ZnMg2N2 (10-11) (R-3m)
functional: r2SCAN
ionization energy: 4.2 eV

Fe2KTe2 (Cmmm)
functional: r2SCAN
heat of formation: -0.5 eV/atom

AlReGe (I4mm), temperature: 300, mass of: Re, mass: 99.0
functional: Boltzmann equation in r²SCAN, with Re's mass set to 99
share of κ_lat due to interband phonon tunnelling at 300 K (r2SCAN, Boltzmann equation, mass substitution on one element): 0.26 %
Γ_4ph/Γ_total of heat-carrying phonons at 300 K (r2SCAN, BTE, mass of one element changed): 5.4 %
phonon mean free path at 50% cumulative lattice thermal conductivity at 300 K (BTE, r2SCAN, one element's mass changed): 47.3 nm
r2SCAN phonon thermal conductivity in the a direction at 300 K from Boltzmann transport theory with one element's mass artificially altered: 24.53 W/m·K
b-direction κph at 300 K from the Peierls–Boltzmann equation at the r²SCAN level, with one element assigned a different atomic mass: 24.53 W/m·K
phonon thermal conductivity in the c direction at 300 K from the BTE with r2SCAN force constants and one element assigned a different mass: 16.80 W/m·K

RhAuAg2S4 (Pbam)
functional: r2SCAN
V/N: 20 Å³ per atom

half-Heusler SnCoTa (F-43m)
functional: HSE06
calculated smallest direct band-gap energy Eg,dir: 1.98 eV

L12 Ni3Mn
functional: r2SCAN
shear modulus μ: 100 GPa
tensile modulus: 254 GPa

Sc6AsSe5 (10-1) (C2/m)
functional: r2SCAN
surface formation energy: 0.6 J m⁻²

Y2ReO5 (I4/m)
functional: r2SCAN
bulk modulus K: 165 GPa

SnPtS4 (P2/m)
functional: HSE06+D3
calculated smallest direct band-gap energy Eg,dir: 2.01 eV
density ρ: 6.26 g/cm3
decomposition energy (negative if stable): 5 meV per atom

Ag3YSe3 (P-1)
functional: r²SCAN+rVV10
calculated band-gap energy: 1.4 eV

C14H24 (C2/m)
functional: HSE06+D3
magnetization M: 0.0 μB/atom

Ti4O5N2 (P-1)
functional: r2SCAN
shear modulus μ: 102 GPa
tensile modulus: 262 GPa

Be2InGa3Sn2As8 (P2)
functional: r2SCAN
magnetization M: 0.0 μB/atom

MoFe2O6 (131) (Pbcn)
functional: r²SCAN+U
remark: perhaps lowered by a distortion
surface formation energy: 0.8 J m⁻²

SnZn3Cu4 (Im-3m)
functional: r2SCAN
magnetization M: 0.0 μB/atom

LaPr4Ga (P4/mmm)
functional: r2SCAN
bulk modulus K: 35 GPa

Ir5Si3 (P4/nmm)
functional: r2SCAN
heat of formation: -0.6 eV/atom

B19 IrMo, spin-paired calculation
functional: r2SCAN
heat of formation: -0.3 eV/atom

SnCo2Zr2Te (I-42d)
functional: r²SCAN+rVV10
density ρ: 8.18 g/cm3
decomposition energy (negative if stable): -32 meV per atom
cohesive energy: 5.33 eV/atom

ZnAg2SiTe4 (102) (I-42m)
functional: r2SCAN
ionization energy: 5.3 eV

lead titanate (001) (P4122)
functional: r2SCAN
surface formation energy: 0.8 J m⁻²

AlBeAsTe (P3m1)
functional: DD-r²SCANH with spin-orbit coupling
Eg^dir − Eg (DD-r2SCANH): 0.11 eV

Be2NiCo (Fm-3m)
functional: r²SCAN+rVV10
magnetization M: 0.0 μB/atom

Cs2WSe2S2 (Pnma)
functional: r2SCAN
bulk modulus K: 13 GPa

cubic Laves phase Co2Lu
functional: r2SCAN
density ρ: 11.09 g/cm3
decomposition energy (negative if stable): -22 meV per atom
cohesive energy: 4.79 eV/atom
DOS at EF: 1.10 per eV per atom

Co4W2Ti2CaNaGeAs5 (Pm)
functional: HSE06
calculated smallest direct band-gap energy Eg,dir: 0.83 eV

SnGa2ZnCs4Te8 (P2)
functional: r2SCAN
bulk modulus K: 11 GPa

chalcopyrite ZnSiSb2, carriers: holes
functional: PBEsol, with HSE06's band energies
acoustic-phonon contribution to the hole resistivity, to the nearest 5%: 25 %
hole DOS effective mass from the HSE06 band structure: 0.30 m0

PdBiPr4Se3 (Amm2)
functional: r²SCAN+rVV10, for the best-conducting or the mean polarisation
remark: above a zero of ε1 at 1.54 eV that is too damped to count
energy of the first plasmon for the polarisation of highest conductivity or averaged over polarisations: 13.97 eV

calcite-type scandium borate
functional: r2SCAN
orientationally averaged coefficient of linear thermal expansion αL at 300 K from fully quasiharmonic r²SCAN calculations: 5.2 10⁻⁶/K
absolute ratio of negative- to positive-Grüneisen mode contributions to thermal expansion at 300 K, calculated with r²SCAN: 3 %
minimum principal CTE α_min at 300 K (r2SCAN): 1.6 10⁻⁶/K
maximum directional CTE α_max (r2SCAN, 300 K): 12.2 10⁻⁶/K
expt.: linear thermal expansion coefficient = 1.24 10⁻⁶/K (calcite type, in the basal plane, 298 K)

ScYLiNaSeS3 (R3m)
functional: r2SCAN
heat of formation: -2.0 eV/atom

Cu3Ta7O19 (P63/m)
functional: r²SCAN+rVV10
density ρ: 8.68 g/cm3
decomposition energy (negative if stable): 19 meV per atom
cohesive energy: 7.02 eV/atom